Crystal & Symmetry & Case & Functional & Result \\
\hline
Mg-Ir-Cu compound Mg$_4$IrCu & I422 & pressure: 5 GPa & PBEsol & lowest Γ-point phonon frequency excluding acoustic modes (imaginary reported as negative) 117.1 cm^-1 \\
Ga$_2$B$_2$As$_2$PSb & P2 & - & LDA & lowest Γ-point phonon frequency excluding acoustic modes (imaginary reported as negative) 93.26 cm^-1 \\
beta-hafnium molybdate & - & -3% axial strain in the [100] direction & PBEsol & lowest Γ-point phonon frequency excluding acoustic modes (imaginary reported as negative) 69.88 cm^-1 \\
lanthanum hafnium niobium oxide (LaHfNbO$_6$) & P$\bar{3}$1c & +0.5% equibiaxial strain in (0001) & r2SCAN & lowest Γ-point phonon frequency excluding acoustic modes (imaginary reported as negative) 66.55 cm^-1; ε$_∞$ (isotropic average) 4.319; orientationally averaged refractive index in the long-wavelength limit 2.078; linear birefringence (e-ray index minus o-ray index) -0.189 \\